Computed values

| crystal | symmetry | case | functional | remark | result |
|---|---|---|---|---|---|
| adsorbed Bi 2-mer on clean rutile-type TiO2(110) | - | unreacted adsorbed state | HSE06+D3(BJ)//r2SCAN+rVV10 | the same calculation in r2SCAN+rVV10 missed its lab check; depends on the slab's thickness | heaped or upright minus flat-lying energy difference 0.75 eV |
| Ge(111), with one H on each top Ge atom | - | ordered monolayer of the alkyne C8H6 (Ge-H* + R-C≡CH → Ge-CH=CHR*, R = phenyl) | rev-vdW-DF2 | not checked against measurements; a small difference, which magnifies errors | reaction energy per additional molecule as coverage goes from 3.61 to 4.81 nm⁻² (negative if favourable) -2.1 eV |
| fluorinated wurtzite ZnO(10-10), with 11.9 F per nm² | - | O atom (bonded to H and C, and to Zn of the surface; donating an H bond to F) of intact adsorbed iPrOH, coverage 0.75 per nm² | r2SCAN ΔSCF on r2SCAN+rVV10 geometries | its lab check passed, but had no case like this; the surface is metastable, as it has a lower form; a bond of the surface opens | O 1s binding energy (referenced to the vacuum level of the adsorbate-free surface, calibrated to one measured line) 539.74 eV; oxygen 1s core-electron binding energy shift (ΔCEBE) from the same level in the substrate 2.56 eV; O 1s CLS in the initial-state approximation, relative to the substrate peak 0.80 eV; O 1s core-level shift from the substrate line (final-state part only) 1.76 eV |
| amorphous phase of In-Ga-Zn-O with 2:3:1 cation stoichiometry | - | Ga atom (neighbours O at 1.82, 1.83 and 1.86 Å; H at 1.64 Å; nearest metal Ga at 3.01 Å; 1.64 Å from the defect) at an O vacancy holding two H (charge +2; as one H on metal and a hydroxyl; the missing O was bonded to 1 In and 2 Ga; nearest metals Ga at 1.9 Å, In at 1.9 Å, Ga at 3.1 Å, Ga at 3.2 Å and Ga at 3.6 Å) | HSE06 ΔSCF on r2SCAN geometries | not checked against measurements; a learned potential made the glass; includes a lasting rearrangement of the glass; without the cell's charged background, about 0.2 eV higher per unit of positive charge | Ga 2p binding energy relative to the average for gallium in the defect-free film 0.39 eV |
| clean Al(111) | - | C atom (bonded to H, O and 2 C) of intact adsorbed iPrOH, surface coverage 0.91 nm⁻² | PBEsol ΔSCF on r2SCAN+rVV10 geometries | not checked against measurements; the hole is probably overscreened in this small cell | core-level C 1s binding-energy shift (relative to C bonded to H, O and 2 C in gaseous iPrOH, after adding the adsorbate-free surface's work function) -0.85 eV |
| alpha-quartz SiO2 | - | interstitial Li neighboring Mg at the Si position (Li_i–Mg_Si), M_tot = 2 μ_B at q = +1, M_tot = 1 μ_B at q = 0 | DD-r2SCAN | the spin is unsure | (+/0) thermodynamic transition level above the valence band edge 2.93 eV; donor ionization energy (+/0) 7.65 eV |
| Ru(CH3NC(CH3)NCH2) on the Al/Ru-terminated RuAl(110) surface | - | - | r2SCAN+rVV10//rev-vdW-DF2 | the same calculation in rev-vdW-DF2 missed its lab check; the slab's lower magnetic state isn't used | formation energy referenced to solid Ru and gas-phase CH4, NH3 and H2 4.84 eV |
| a Si dangling bond (backed by three C) with added OH near the interface of Al2O3 on 4H-SiC(0001) | - | 0.9 Å into the 4H-SiC from interface 1, the Si face, (0001), of 4H-SiC against Al2O3 | r2SCAN | one site in one model; the passivant also bonds to other atoms; its depth differs with its charge; this method missed its lab check | O-H bond length, charge state 0 0.982 Å; harmonic O–H stretching wavenumber in charge state 0 3392 cm-1; O-H stretching-mode wavenumber including anharmonicity, charge state 0 3124 cm-1; harmonic vibrational frequency of the O-D stretch, charge 0 2469 cm-1; anharmonic O-D LVM wavenumber, q = 0 2328 cm-1 |
| a-InGaO (In:Ga = 2:1) | - | O atom (bonded to 3 In and 1 Ga at 1.86 to 2.50 Å), pristine, quenched model 4 | HSE06 on r2SCAN geometries | such values missed their lab check; a learned potential made the glass | ¹⁷O quadrupolar coupling constant C_Q -3.34 MHz |
| third transition state in the aqueous oxidation of the Si-Ge bond of SiF3-Ge(GeH3)3 (a cluster model of SiGe) by peracetic acid | - | 3 further explicit waters, etchant at 1 mol/L, multistep oxidation; at this point: Ge-O forms, Si-Ge breaks and O-O breaks | B3LYP-D4/C-PCM | - | Si(central)–Ge(leaving) bond length 2.472 Å; imaginary frequency magnitude 450 cm-1 |
| an extra Sb atom in amorphous W50Si20N30 | - | relaxed from the largest voids, mean over sites | r2SCAN | a learned potential made the glass | QB(Sb) at the TS of the lowest-Ea hop -0.15 e; Bader atomic volume of Sb at the saddle point of the lowest-barrier jump 21.8 Å3; magnetic moment of Sb at the saddle point of the lowest-barrier hop 0 Bohr magnetons; nearest-neighbor distance of Sb at the saddle point of the lowest-barrier hop 2.65 Å |
| amorphous HfO2 with 6.7 F atoms/nm² | - | surface Hf atom (bonded to 3 O and 3 F, and to O of the adsorbate; 2.7 Å below the adsorbate-free surface's top heavy atom) beside intact adsorbed acetic acid, surface coverage 0.84 nm⁻² | r2SCAN+rVV10 | one small patch, and a learned potential made the glass; the surface is metastable, as it has a lower form; at best metastable, as a reacted form is lower; a bond of the surface opens | shortest Hf–O bond length 1.98 Å; longest Hf–O bond 2.04 Å; shortest Hf–F bond length 2.21 Å; longest Hf–F bond 2.24 Å; surface–adsorbate Hf–O bond length 2.13 Å |
| intermediate in the insertion reaction ZrCl4 + SiHCl → Zr(SiHCl2)Cl3 in the gas phase | - | 2S+1 = 1, bonds present: old and new, off-path structure | PBE0-D3(BJ)//ωB97X-D3(BJ) | not checked against measurements | enthalpy minus the summed enthalpies of the isolated reactants, all at 298 K -109.3 kJ/mol |
| RuCl4 on O/Ru(0001) at an O precoverage of 9.8 atoms/nm² | - | surface cell area 1.02 nm² | rev-vdW-DF2 | - | shortest bond from adsorbate Ru to surface Ru 2.51 Å; minimum adsorbate–surface Cl–Ru distance 2.36 Å; longest Ru–Cl bond in the adsorbed species 2.43 Å |
| HfZrO4 | Pc | Au on Hf's site, polar orthorhombic phase, Hf and Zr in alternate (001) planes, charge 0, spin 1/2, about C1 symmetry, nucleus: O with 1 Au at 2.04 Å, 2 Zr at 2.20 to 2.31 Å and 1 Hf at 2.29 Å, 2.85 Å from the atom with the most spin | DD-PBE0 on HSE06 geometries | - | Fermi contact hyperfine coupling a_iso of ¹⁷O -7.29 MHz; ¹⁷O anisotropic HFCC A_aniso (A∥ = A_iso + 2A_aniso) -4.69 MHz; CQ(¹⁷O) -6.96 MHz; Voronoi atomic spin population ρ 0.025 electrons |
| amorphous In-Zn oxide (In:Zn = 1:3) | - | O atom (bonded to 4 Zn; 3.13 Å from the defect) at an O vacancy with one H 4.1 Å away (charge -1; as H on metal; the missing O was bonded to 1 In and 3 Zn; the metals nearest to the vacant site are In at 1.4 Å, Zn at 1.8 Å, Zn at 2.1 Å, Zn at 2.7 Å and Zn at 3.3 Å) | r2SCAN | not checked against measurements; a learned potential made the glass; it may ionize in a larger cell; metals trap two of the electrons, and in HSE06 such forms are almost never as stable as charge +1; without the cell's charged background, about 0.2 eV higher per unit of positive charge; with the core hole its sign may differ | initial-state contribution to the O 1s binding energy shift from the average over O atoms in the defect-free film -0.46 eV; change in the atom's initial-state O 1s binding energy on introducing the defect 0.01 eV |
| clean Cu2O(111) surface | - | Cl atom (in Cl3Si; bonded to Si; one of 2 alike) of reacted SiCl4 (split into Cl3Si (on Cu and O) and Cl (on Cu)), surface coverage 0.81 nm⁻² | PBEsol ΔSCF on r2SCAN+rVV10 geometries | its lab check passed, but had no case like this; another termination may be more stable; the surface is metastable, as it has a lower form; includes a rearrangement of the slab; other products may be lower; less sure, as electrons probably drifted into a level that the hole pulls down | Cl 2p3/2 binding energy (referenced to the vacuum level of the adsorbate-free surface, calibrated to one measured line) 205.49 eV |
| 4H-SiC | - | vanadium at the Si position neighboring F at the C position, 4H polytype, charge state -1, point group Cs | r2SCAN | - | fluorine–silicon bond distance in the defect center 1.613 Å; total spin moment m_spin 3 Bohr magnetons |
| Ga2O3 in the amorphous phase | - | O atom (bonded to 3 Ga; 3.54 Å from the defect) at an O vacancy holding one H (charge -1; as H on metal; the missing O was bonded to 3 Ga; nearest metals Ga at 1.9 Å, Ga at 2.0 Å, Ga at 2.2 Å, Ga at 3.0 Å and Ga at 3.2 Å) | r2SCAN | such values missed their lab check; a learned potential made the glass; metals trap two of the electrons | ¹⁷O quadrupolar coupling constant C_Q 4.43 MHz; asymmetry parameter of the nuclear quadrupole interaction 0.66 |
| A-La2O3 | - | Zn at the La position (Zn_La), charge 0, spin 1/2, about Cs symmetry, nucleus: La with 7 O at 2.32 to 2.84 Å, 5.28 Å from the atom with the most spin, mean of 2 alike | PBEsol on HSE06 geometries | a lower, rearranged state exists; the isotropic part lacks core polarization | ¹³⁹La isotropic hyperfine coupling constant -0.65 MHz; anisotropic HF constant b of ¹³⁹La (defined by A∥ = a + 2b) 3.44 MHz |
| Ga:ZrO2 in the antipolar Pbca phase, 6.25 cation% Ga, with compensating V_O on 1.56% of O sites | - | epitaxially strained to the (001) plane of the polar phase at -3% biaxial strain, in its own lowest-energy orientation, single Zr30Ga2O63 SQS | LDA | not checked against measurements | short lattice constant of the pseudocubic cell 4.857 Å; intermediate pseudocubic lattice constant 5.041 Å; maximum pseudocubic lattice parameter 5.239 Å |
| Mg_3/1T-HfS2 (monolayer) | - | unreacted adsorbed state | r2SCAN+rVV10 | this method missed its lab check | heaped or upright minus flat-lying energy difference 0.00 eV |
| C diffusion along the Σ5 (001) twist grain boundary in bcc Mo | - | - | RPBE | the same calculation in r2SCAN missed its lab check | energy difference between substitutional C and the most stable state of C there 2.21 eV; energy difference between interstitial C and the most stable state of C there 0.00 eV |
| hydroxylated α-Al2O3(0001) slab carrying 15.3 bridging OH groups per square nanometer of surface | - | Cl atom (bonded to Al; accepting an H bond from O; Cl-Al 2.19 Å; one of 3 alike) of intact adsorbed Al2Cl6, surface coverage 0.73 nm⁻² | r2SCAN ΔSCF on r2SCAN+rVV10 geometries | its lab check passed, but had no case like this; partly dissociated, with a bond stretched by over 18% | Cl 2p3/2 binding energy (referenced to the vacuum level of the adsorbate-free surface, calibrated to one measured line) 202.15 eV |